Computed values

A vanadium-on-Si antisite defect in Si2 V1 in P6222 was studied in r²SCAN + defect scattering theory (remark: not checked against measurements; only the initial slope, as a whole at.% may add far less), where its average residual resistivity per at.% over crystal directions, dilute limit equals 58.8 μΩ cm per at.%, its specific residual resistivity along the a axis (dilute limit) equals 69.4 μΩ cm per at.% and its specific residual resistivity along the c axis (dilute limit) equals 37.6 μΩ cm per at.%.
Within r²SCAN+rVV10, W on Mo's site beside a vacancy of Se in free-standing monolayer 2H-MoSe2 is found to have a thermodynamically stable charge state with the Fermi level at mid-gap of 0.00 e.
Within HSE06 on r²SCAN geometries, a Zn atom (neighbours O at 1.94, 1.94 and 1.96 Å; nearest metal Zn at 2.57 Å; 1.88 Å from the defect) at an O vacancy (charge +1; the missing O was bonded to 1 In, 1 Ga and 2 Zn; nearest metals Zn at 1.9 Å, Zn at 1.9 Å, Ga at 2.0 Å, In at 2.4 Å and In at 3.3 Å) in In-Ga-Zn oxide (amorphous, 2:3:1 metal atomic ratio) (remark: not checked against measurements; a learned potential made the glass; the structure isn't a minimum in HSE06; the isotropic part lacks core polarization; this form is never the stable one in HSE06) is found to have an isotropic ⁶⁷Zn hyperfine coupling constant of 240 MHz, a smallest-magnitude principal value of the ⁶⁷Zn hyperfine tensor of 227 MHz, a ⁶⁷Zn hyperfine tensor eigenvalue of second-largest magnitude of 231 MHz and a largest-magnitude principal component of the zinc-67 hyperfine interaction of 261 MHz.
The reaction Si3H8(g) + H* → SiH3* + Si2H6(g) (exchange with a surface group; the molecule's Si atom gives one of its own H atoms to the leaving group, and takes the surface's) at a surface Si atom on H-terminated Si(001)-(2×1) under +1.5% in-plane strain (2.44 nm² cell) was studied in r²SCAN+rVV10 (remark: not checked against measurements; the saddle covers only part of the step), where its energy barrier measured from the adsorbed state equals 1.97 eV, its saddle-point energy relative to the separated reactants equals 1.53 eV, its reverse reaction barrier relative to the adsorbed product state equals 2.01 eV and its ΔE‡_overall, largest rise from any state to a subsequent one, desorption step included equals 1.97 eV.
Within r²SCAN ΔSCF, a Ga atom (with a share of the trapped electrons; neighbours O at 1.88, 1.93 and 1.96 Å; nearest metal Zn at 2.66 Å; 1.68 Å from the defect) at an O vacancy (charge 0; the missing O was bonded to 1 Ga and 2 Zn; nearest metals Zn at 1.5 Å, Ga at 1.7 Å, Zn at 1.9 Å, Zn at 3.2 Å and Zn at 3.5 Å) in amorphous InGaZnO4 generated with a cooling rate of 3 K/ps (remark: not checked against measurements; a learned potential made the glass) is found to have a ΔBE(Ga 2p) relative to the Ga mean in the defect-free film of -0.67 eV.
polar o-HfO2 (101) (bulk Pmn2_1, free-standing slab, 6 cation layers) (indexed on a 3.4 × 5.1 × 3.8 Å cell, with 1 × (OH⁻ added on the positive face and H⁺ added on the negative face) per 26 Å² cell, faces named by its polarization as cut) was studied in r²SCAN on r²SCAN+rVV10 geometries (remark: not checked against measurements), where its total energy of the corresponding bulk phase relative to the bulk m-phase (P21/c) equals 125.0 meV per cation.
Within transition-state theory on HSE06-D3(BJ)//r²SCAN+rVV10, Hf(NO3)4 adsorbed on amorphous Si3N4 with 4.3 NH2 and 4.3 NH per nm² (1.16 nm² cell, gas at 10 Pa) (remark: not checked against measurements; one patch of a glass that a learned potential made; the slab has a lower form) is found to have a log10 θ_mol,eq (fractional, non-reactive) at 250 °C of 0.0.
F at an interstitial site in Si2 Ti1 in Cmcm (most stable site, F taken from HF with release of H2) was studied in RPBE on rescaled r²SCAN geometries (remark: not checked against measurements), where its dissolution energy neglecting zero-point vibrations equals 3.44 eV and its energy of dissolution (r2SCAN ZPVE included) equals 3.40 eV.
Within B3LYP-D4/C-PCM with no outer waters, [ZrCl(OH)3(H2O)2](aq) (distorted octahedral, singlet) is found to have a r(O–H) for the most positive H of 0.971 angstrom, a ZPE correction of 221.0 kJ/mol and a Zr coordination number of 6.
Within ωB97M-V/SMD//B3LYP-D4, the cleavage of the Ge–O bond by aqueous OH⁻ in the GeCl3-OGeH3 cluster model of GeO2 (3 further explicit waters, etchant at 1 mol/L, associative path) (remark: this method missed its lab check) is found to have a relative Gibbs energy of the pre-reactive complex (25 °C, separated reactants as zero) of 36.9 kJ/mol, a free energy of TS1 (Ge–O formation with H transfer) relative to the isolated reactants at 25 °C of 43.7 kJ/mol, a ΔG(INT1, adduct) at 25 °C relative to separated reactants of -65.0 kJ/mol, a free energy of the second transition state (formation of the Ge–O bond) relative to the isolated reactants at 25 °C of -42.2 kJ/mol, a relative Gibbs energy of the adduct INT2 (25 °C, separated reactants as zero) of -48.6 kJ/mol and a Gibbs free energy change at 25 °C from the separated reactants to the third transition state (2 H transfers) of -16.3 kJ/mol.
B/Gd co-substituted wurtzite AlN with cation-site fractions of 12.5% B and 12.5% Gd (stress-free, one quasi-random Al36B6Gd6N48 cell, single domain) was studied in PBEsol (remark: not checked against measurements), where its piezoelectric tensor component e33 equals 1.56 C/m2, its piezoelectric tensor component e31 equals -0.62 C/m2, its piezoelectric tensor component e15 equals -0.48 C/m2 and its clamped-film piezoelectric coefficient e31,f equals -1.33 C/m2.
the gas-phase dissociative ionization e⁻ + ReO2(OMe) → ReO(OMe)⁺ + O + 2 e⁻ was studied in r²SCAN-D4//ωB97X-D3(BJ) (remark: not checked against measurements), where its E_th (thermochemical, 0 K) equals 15.06 eV.
Within r²SCAN on HSE06 geometries, an oxygen–silicon divacancy in low quartz (SiO2) (charge -1, spin 1/2, about C1 symmetry, nucleus: O with 2 Si at 1.60 to 1.65 Å, 2.7 Å from the atom with the most spin) is found to have an oxygen-17 quadrupole coupling constant (QCC) of -5.44 MHz and an atomic spin population (Voronoi partitioning) of 0.011 electrons.
Within RPBE, F at the Cu/TiN coincidence phase boundary with (111) planes facing each other and N-terminated TiN (one solute atom per 0.66 nm², matched at 4:3 surface cells, rotated by 30°, TiN strained by -2.4% and -2.4%) (remark: the same calculation in r2SCAN missed its lab check; an idealized interface, with no sites tried inside the TiN) is found to have a ΔW_sep per solute atom (Rice-Wang), solute on the TiN fracture surface, negative for embrittlement of -2.53 eV.
the gas-phase reaction BCl3 + HF → BFCl2 + HCl was studied in ωB97M(2)//PBE0-D3(BJ), where its molar enthalpy of reaction, Δ_rH_m, at 298 K equals -59.4 kJ/mol.
Within ωB97M-V//ωB97X-D3(BJ), the gas-phase dissociative electron attachment e⁻ + NsBu2 → CH3CHNCH(CH3)CH2CH3 + C2H5⁻ (parent molecule: di-sec-butylaminyl radical) (remark: not checked against measurements) is found to have an E_th (thermochemical, 0 K) of 1.01 eV.
Within LAK, CaCu5-type SrCu5 in P6/mmm (r2SCAN structure) is found to have a Fermi velocity averaged over the Fermi surface of 7.33 ×10⁵ m/s.
The reaction Ru(PhEt)(Et-chd) → RuC8H12* + C8H10* (Ru(PhEt)(Et-chd) = (1-ethyl-1,4-cyclohexadiene)(ethylbenzene)ruthenium) on OH-terminated amorphous Ta2O5 (4.7 OH nm⁻²) (1.27 nm² cell, gas at 10 Pa) was studied in transition-state theory on optB88-vdW//r²SCAN+rVV10 (remark: r2SCAN+rVV10 missed its lab check on sticking probabilities; a by-product's leaving isn't counted; a lower path may exist; crowded by its periodic images; one patch of a glass that a learned potential made; the product can fall back, so it assumes a further step that takes 1 s; the saddle may be that of another motion; the slab has a lower form; with estimated vibrations), where its log10(net TOF / s⁻¹) at 150 °C, without competing reactions equals -13.2, its log10(net TOF / s⁻¹) at 250 °C, without competing reactions equals -11.0, its log10(net TOF / s⁻¹) at 350 °C, without competing reactions equals -11.4 and its log10(net TOF / s⁻¹) at 450 °C, without competing reactions equals -12.0.
Within HSE06 on r²SCAN geometries, an O atom (bonded to 1 In and 2 Ga at 1.81 to 2.21 Å) in amorphous oxide of In and Ga in the atomic ratio 1:5 (defect-free, quenched sample 2) (remark: such values missed their lab check; a learned potential made the glass) is found to have a ¹⁷O quadrupole coupling constant (C_Q) of 4.42 MHz.
Within r²SCAN, an O atom (bonded to 1 In and 3 Zn; 2.82 Å from the defect) at interstitial H (charge -1; as H on metal; nearest metals In at 2.1 Å, In at 2.2 Å, In at 2.2 Å, In at 2.9 Å and Zn at 2.9 Å) in In-Ga-Zn oxide (amorphous, 5:1:6 metal atomic ratio) (remark: such values missed their lab check; a learned potential made the glass; usually not the lowest form at this charge) is found to have a ¹⁷O quadrupole coupling constant (C_Q) of -3.19 MHz and an EFG tensor asymmetry of 0.57.
dissociative ionization of gaseous GeH2(NH2)2 to GeH2(NH2)⁺ + NH2 + 2e⁻ by electron impact was studied in PBE0-D3(BJ)//ωB97X-D3(BJ) (remark: not checked against measurements), where its E_th (thermochemical, 0 K) equals 10.34 eV.
Within LDA + Kubo-Greenwood on PBEsol geometries, randomly placed Si atoms on Zr sites in ZrSi2 in Cmcm (2.9 per 100 lattice sites, or 9% of the Zr sites, atoms at rest, averaged over directions) (remark: not checked against measurements; many defects may have changed form on relaxing) is found to have a residual electrical resistivity of 100 micro-ohm cm and a residual resistivity per unit defect concentration of 34 μΩ cm per % of sites.
Within r²SCAN with HSE06 band edges, a vanadium substitutional in diamond (C) (in the growth that favours it most, with chemical potentials relative to the elements of -1.31 eV for V and 0.12 eV for C) (remark: not converged with the cell's size; not checked against measurements) is found to have an E_f(q = +1, E_F = E_VBM) of 8.43 eV, an E_f(q = 0, E_F = E_VBM) of 9.99 eV, an E_f(q = -1, E_F = E_VBM) of 13.08 eV and a formation energy (E_F = E_g/2) of 9.99 eV.
The reaction Zr-O + H2O → Zr-OH + H-O of one molecule with one Zr-O bond in amorphous ZrSiO4 (at one 2.12 Å bond picked as typical, with the attacked Zr bonded to 7 O, and the leaving O to 3 Zr at angles of 109° and 132° to the bond) was studied in transition-state theory on r²SCAN+rVV10 (remark: not checked against measurements; a learned potential made the glass; other bonds change too; may be several orders of magnitude too high; the search is unsure in glasses with a metal; includes the molecule's move from another atom, where it may react more easily; rough, as the saddle's unstable mode wasn't resolved; the attacked bond doesn't fully break; no tunnelling or back reaction), where its log₁₀ k (k in s⁻¹, from the reactant complex, 25 °C) equals -26.2.
An O atom (bonded to 1 Ga and 3 Zn; 2.89 Å from the defect) at an O vacancy holding two H (charge +2; as one H on metal and a hydroxyl; the missing O was bonded to 1 In, 1 Ga and 1 Zn; nearest metals Ga at 2.1 Å, Zn at 2.5 Å, In at 2.7 Å, Zn at 3.3 Å and Ga at 3.5 Å) in In-Ga-Zn oxide (amorphous, 1:3:6 metal atomic ratio) was studied in HSE06 on r²SCAN geometries (remark: such values missed their lab check; a learned potential made the glass), where its ¹⁷O quadrupole coupling constant (C_Q) equals -1.42 MHz.
Within r²SCAN, the F-H pair (F on Cu's site and interstitial H) in Cu in Fm-3m (108-site supercell, 4.36 Å apart, sharing no host neighbours, H beside 6 Cu) is found to have a shortest hydrogen-copper distance of 1.81 angstrom.
Within HSE06 + a hydrogenic model with r²SCAN's band mass, interstitial As in WO3 in P21/c (remark: a lower state may be missing; the host's gap is unsure; this method missed its lab check) is found to have an E(+2/+3) - E_VBM of 3.00 eV, an E_CBM - E(+2/+3) of 0.11 eV, an E(+1/+2) - E_VBM of 3.06 eV, an E_CBM - E(+1/+2) of 0.05 eV, an E(0/+1) - E_VBM of 3.10 eV and an E_CBM - E(0/+1) of 0.01 eV.
Within PBE0-D3(BJ)//ωB97X-D3(BJ), gaseous TaF5(AsH3) (name: (arsine)pentafluorotantalum) (remark: not checked against measurements) is found to have an ionisation energy (vertical) of 11.59 eV, an adiabatic IP (cation fragments into a weakly bound complex) of 9.60 eV, an electron affinity (vertical) of 0.35 eV, an electron affinity E(optimized neutral) − E(optimized anion) of 0.85 eV and a vertical electron detachment energy of the anion of 1.68 eV.
Within detailed balance with unit sticking on r²SCAN+rVV10//rev-vdW-DF2, CH3NH2 adsorbed on the Al-terminated θ-CuAl2(001) surface (remark: the same calculation in rev-vdW-DF2 missed its lab check on binding energies) is found to have a log10 of the desorption rate constant in s⁻¹ at 200 °C of 4.4, a log10 of the desorption rate constant in s⁻¹ at 300 °C of 6.4 and a log10 of the desorption rate constant in s⁻¹ at 400 °C of 7.9.
Within r²SCAN+rVV10, a metal-ferroelectric-metal stack of (001)-oriented Pca2_1 Hf0.5Zr0.5O2 and Ta(001) electrodes at zero bias (8 cation planes thick, ordered alloy, bcc Ta strained to fit the film, abrupt single-domain model, polarization counted from cubic fluorite, planes counted from the interface that the polarization points away from) (remark: not checked against measurements) is found to have an out-of-plane polar cation–anion displacement δ_z in cation plane 2 of 0.26 angstrom, an out-of-plane polar cation–anion displacement δ_z in cation plane 3 of 0.28 angstrom, an out-of-plane polar cation–anion displacement δ_z in cation plane 4 of 0.28 angstrom, an out-of-plane polar cation–anion displacement δ_z in cation plane 5 of 0.28 angstrom, an out-of-plane polar cation–anion displacement δ_z in cation plane 6 of 0.28 angstrom and an out-of-plane polar cation–anion displacement δ_z in cation plane 7 of 0.27 angstrom.
the reaction Ru(C2H5)(Cp)* → Ru(C2H5)* + (Cp)* on Ru(10-15) was studied in RPBE//rev-vdW-DF2 (remark: this method puts whole depositions too far uphill), where its ΔE_r (each adsorbed species calculated separately) equals -0.43 eV.
an isolated pair of neutral Pd and Sb atoms (lowest electronic state found, the interaction energy over the bare nuclei's repulsion) was studied in scalar-relativistic r²SCAN (remark: not checked against measurements), where its screening function at r = 0.8 Å equals 0.0154, its screening function at r = 0.9 Å equals 0.0109, its screening function at r = 1 Å equals 0.00780, its screening function at r = 1.1 Å equals 0.00558, its screening function at r = 1.2 Å equals 0.00392 and its screening function at r = 1.3 Å equals 0.00268.